Simulation summary

Calculations on Rb2LiAlF6 (Fm-3m) (element: Li, hole: whole) with r2SCAN, with a whole hole yield a first inflection point of the Li K-edge with a full core hole of 62.20 eV, a full-core-hole first-peak position in Li 1s XAS of 62.60 eV, a X-ray absorption cross section at the first maximum of the lithium K edge in the full-core-hole approximation of 34.91 Mb and an energy of the strongest Li K-edge peak (full core hole) of 62.60 eV.